Calculated properties

* ZrGa2-type TiAl2(010) slab, thickness t = 12.1 Å: LDA DOS within ~0.2 eV of EF 0.472 states/eV per atom
* 3R-NbS2 [R3m], sheet, 1 layer: LDA DOS within ~0.2 eV of EF 0.827 states/eV per atom
* ZrN (zirconium(III) nitride) [P6_3/mmc, hexagonal], (10-10) slab, thickness t = 5.5 Å: PBE DOS within ~0.2 eV of EF 0.234 states/eV per atom
* Nb2WMo2 [R-3m, rhombohedral]: PBEsol DOS within ~0.2 eV of EF 0.527 states/eV per atom
* Ru2GeSi(110) slab [P4/mmm, tetragonal], thickness t = 6.3 Å: PBEsol DOS within ~0.2 eV of EF 0.596 states/eV per atom
* HfTaN2(11-20) slab [P-6m2, hexagonal], thickness t = 7.5 Å: LDA DOS within ~0.2 eV of EF 0.561 states/eV per atom
* tetragonal tin monophosphide(110) slab, thickness t = 10.8 Å: PBEsol+D3 (remark: doubtful) DOS within ~0.2 eV of EF 0.481 states/eV per atom
* MoReS4 [Cm, monoclinic]: LDA (VWN) DOS within ~0.2 eV of EF 0.437 states/eV per atom